formula  space group  theory  imaginary part of the dielectric constant due to interband transitions at 3 eV  imaginary part of the dielectric constant due to interband transitions at 5 eV
MgHf2  I4/mmm  r²SCAN  17  5.0
intermetallic YRhIn$_5$  P4/mmm, #123  r²SCAN  13  6.7